Computed values

Ag3AsSe4 (P-43m), neutral Ag-on-As antisite, 32-atom cell, from the pure elements
functional: GGA-PBEsol
defect formation enthalpy ΔHf: 0.80 eV

barium cobalt silicide (BaCo₂Si₂) (I4/mmm)
functional: HSE06
electronic density of states near the Fermi level (within about 0.4 eV): 0.210 states/eV per atom

intermetallic UNi₄Zn (F4̄3m), nickel-site aluminum (Al_{Ni}), 1 in 16
functional: optPBE-vdW
substitutional energy: -0.01 eV

Pt4S5Te3 (Pm), sheet, 2 layers
functional: LDA
remark: doubtful
workfunction: 4.72 eV